DFT results

With DFT-r2SCAN, we obtain for intermetallic Ca3Mg7Cu4 (space group C2/m) a calcium 3d density of states at the Fermi energy per eV per calcium atom of 0.61 and a copper 3d density of states at the Fermi energy per eV per copper atom of 0.052.